First-principles data

Calculations on Bi2MnFeO6 (R3) with MS2 (remark: doubtful: the run may have ended in a false, metastable or unconverged electronic or spin state) yield a largest spin moment on one atom of 2.802 μB.
With r2SCAN, we obtain for a (11-20) slab of trigonal NiP2O6 (#162) (6.7 Å thick film) (remark: not the ground state) a largest spin moment on one atom of 1.708 μB.
Calculations on Ge replacing As in InAs (site fraction 1/16) with B3LYP yield a largest spin moment on one atom of 0.232 μB.
Calculations on a (100) slab of tetragonal TiVO4 (#119) (5.7 Å thick film) with r2SCAN yield a largest spin moment on one atom of 0.792 μB.
Calculations on BaSrNiWO6 (F-43m) with LDA yield a largest spin moment on one atom of 1.576 μB.
Calculations on neutral interstitial Sb in tetragonal ordered InP0.5Sb0.5 (#115) (calculated in a cell of 32 atoms) with r2SCAN yield a largest spin moment on one atom of 0.123 μB.
With LDA, we obtain for a 2D form of rhombohedral NiBr2 (#166) (3-layer-thick film) a largest spin moment on one atom of 1.346 μB.
With PBEsol, we obtain for kieserite-type H2FeSO5 (remark: not the ground state) a largest spin moment on one atom of 3.363 μB.